Task: estimate the EAM (force field) result for orthorhombic TiCo2Pt (space group Cmmm) (remark: doubtful: it relaxed to a cell whose proportions differ from the given one's by over 8%).
Answer: volume 13 Å³ per atom

Task: estimate the PET-OMat-S (machine-learned potential) result for trigonal Ge3Sn3S4Se2 (space group P3m1).
Answer: elastic constant C44 22.98 GPa, Poisson's ratio (Hill average) 0.281, longitudinal speed of sound in a polycrystal 3.438 km/s, transverse speed of sound in a polycrystal 1.898 km/s and elastic Debye temperature 217.8 K

Task: estimate the LDA+SOC result for cubic IrRhCdIn (space group F-43m) (remark: without LO-TO splitting).
Answer: top optical phonon 193 cm⁻¹

Task: estimate the DFT-LDA result for rhombohedral InAl3P2Sb2 (space group R3m) (+1.5% biaxial strain in the (0001) plane).
Answer: calculated band gap 0.3 eV

Task: estimate the WC result for tetragonal BaAg2Ga2 (space group I4/mmm).
Answer: density of states within about 0.2 eV of the Fermi level 0.575 states/eV per atom, shear modulus (Hill average) 21.88 GPa, Young's modulus (Hill average) 58.70 GPa, elastic constant C11 113.6 GPa, elastic constant C12 17.90 GPa and elastic constant C13 50.47 GPa

Task: estimate the r²SCAN result for hexagonal Cr2AlB (space group P6_3/mmc) (+0.8% uniaxial strain along [11-20]).
Answer: lattice constant c 12.57 Å, density 5.217 g/cm³, mean distance to the nearest neighbour 2.155 Å, shortest distance from Cr to its first shell of neighbours 2.001 Å, longest distance from Cr to its first shell of neighbours 2.007 Å and mean transverse strain -0.206 %

Task: estimate the r2SCAN+D3(BJ) result for YAlSe3 (space group R3m).
Answer: volume 25 Å³ per atom

Task: estimate the HSE result for tetragonal Ta2Zr2Ru (space group I4/mmm).
Answer: density of states within about 0.2 eV of the Fermi level 0.750 states/eV per atom